Computed values

## hydroxylated (101) face of α-cristobalite SiO$_2$ with 4.9 OH nm⁻² present as single silanols, band of the O-H stretch of weakly hydrogen-bonded OH bonded to Si (one mode per cell) at the reacting site after the step O-SiMe3* + AlMe2(OiPr) → O-AlMe(OiPr)* + SiMe4 (earlier: SiMe3(NMe2) binds at O-H and loses NMe2 as HNMe2), 1.6 nm² supercell
r2SCAN+rVV10 results
remark: the product may have lower forms
average length of the stretching bonds: 0.971 Å
axial component of the bond's Cartesian interatomic force constant: 46.0 eV/Å²
d(H···O): 2.25 Å